Calculated properties

compound; symmetry; system; functional; remark; result
monoclinic PdSnSe₄; C2/m; started as C2/m; PBE0; -; theoretical minimum direct band gap 1.426 eV
monoclinic Sr₂Zn₂As₃; C2/m; -2.4% biaxial strain in the (001) plane; hybrid DFT (HSE06); -; theoretical minimum direct band gap 0.645 eV
orthorhombic Pb₂ZnS₂Se; Cmc2₁; -1% biaxial strain in the (001) plane; DFT (r2SCAN); -; "lattice parameter a 11.90 Å; b 9.136 Å; lattice parameter c 6.303 Å; mass density 6.035 g/cm3; mean NN distance 2.464 Å; minimum distance from Pb to its nearest neighbors 2.663 Å"
rhombohedral CuInSn₆; R3̄; -; DFT-PBEsol; -; volume 25 Å^3/atom
triclinic CaMgMo₂N₆; P1; +2% biaxial strain in the (010) plane; PET-OMAD-S (machine-learned potential); -; volume 14 Å^3/atom
pyrite-type SiN₂; -; -2.4% biaxial strain in the (001) plane; DFT-PBEsol; -; theoretical band gap Eg 5.3 eV
tetragonal CoPt₂Pd₅; I4/mmm; -; MACE-MPA-0 (machine-learned potential); -; K0 186 GPa
MoAlO2; R-3m; at 12 GPa; DFT-PBEsol; -; volume 10 Å^3/atom
triclinic C₂₂H₁₀Cl₄N₂; P1̄; at 6 GPa; BEEF-vdW; doubtful; hole eff. mass (directional harmonic avg.) 1.734 m_0
orthorhombic SrMnRhAs₂; F222; -; DFT-PBEsol; -; "mean density of states in a window of roughly ±0.4 eV centred on EF 0.593 states/eV per atom; maximum local spin moment 2.274 μB"
rhombohedral Cs₃Rb₂CuSbP; R3m; -; PBEsol+D3(BJ); doubtful: it includes the strain energy of another functional's geometry; E_f -0.3 eV atom⁻¹
rhombohedral CoCuSn₆; R3̄; -; rev-vdW-DF2; -; theoretical band gap Eg 0.0 eV